DFT results

Crystal	System	Theory	Remark	Harmonic wavenumber (intensity-weighted mean) [cm-1]	Harmonic wavenumber with D in place of H [cm-1]
α-cristobalite SiO2(101) with a single-silanol density of 4.9 nm⁻²	band of the rock of CH3 bonded to Si (the highest in wavenumber of 3 such; 3 modes per cell) at the reacting site before the step O-SiMe3* + MgCp2 → O-Mg(C5H5)* + Si(C5H5)Me3 (earlier: SiMe3(NMe2) binds at O-H and loses NMe2 as HNMe2), simulation cell of 1.6 nm²	r2SCAN+rVV10	such values missed their lab check in r2SCAN+rVV10	857	751